| crystal | symmetry | case | method | remark | result |
|---|---|---|---|---|---|
| triclinic Cs₈Zr₄Ti₆Ge₆O₃₅Te | P1, no. 1 | - | DFT-r2SCAN | - | density ρ 4.42 g/cm³; energy relative to competing phases 42 meV per atom; cohesive energy per atom 5.69 eV atom⁻¹ |
| (010)-oriented orthorhombic ZrIr₂Zn surface | Cmcm, no. 63 | - | DFT-r2SCAN | - | surface energy γ 1.6 J m-2 |
| orthorhombic Ba₆Sr₄Ac₂Cu₃O₆N₆ | Immm, no. 71 | - | DFT-PBEsol | - | magnetic moment per atom 0.0 Bohr magnetons per atom |
| tetragonal Rb₃Mg₂ICl₆ | I4/mmm, no. 139 | - | r2SCAN+rVV10 | - | modulus of rigidity (G) 13 GPa; E 33 GPa |
| orthorhombic OsW₂₃N₄₈ | C222, no. 21 | - | r2SCANh | the magnetic order is undecided | maximum magnetic moment on an individual atom 0.34 μ_B; net magnetization 0.01 T |
| (101̄)-oriented monoclinic BaPbS₄ surface | C2, no. 5 | - | DFT-r2SCAN | - | surface energy γ 0.2 J m-2 |
| TlAuS2 | P4/mbm | - | DFT-r2SCAN | - | formation energy per atom -0.3 eV atom⁻¹ |
| hexagonal WSeS | P6̄m2, no. 187 | - | DFT-r2SCAN | - | bulk elastic modulus 40 GPa |
| CaO2 | C2 | no spin | DFT-r2SCAN | - | average volume per atom 12 Å³ per atom |
| cubic PbO | P2₁3, no. 198 | - | DFT-r2SCAN | - | magnetic moment per atom 0.0 Bohr magnetons per atom |
| monoclinic Bi₂GeMoO₈ | P2₁/m, no. 11 | - | DFT-HSE06 | - | computed E_gap 4.3 eV |
| orthorhombic Sc₃InO₆ | Ibca, no. 73 | - | DFT-HSE06 | - | magnetic moment per atom 0.0 Bohr magnetons per atom |
| orthorhombic SrLaNiCu₂ | Cmcm, no. 63 | - | DFT-r2SCAN | - | average volume per atom 22 Å³ per atom |
| (101̄0)-oriented hexagonal MoTe surface | P6₃/m, no. 176 | - | DFT-r2SCAN | - | surface energy γ 0.0 J m-2 |
| tetragonal Zr₂N₂Te | I4/mmm, no. 139 | - | r2SCAN+rVV10 | - | magnetic moment per atom 0.0 Bohr magnetons per atom |
| trigonal Si₄O₇ | P3₂, no. 145 | - | DFT-HSE06 | - | magnetic moment per atom 0.0 Bohr magnetons per atom |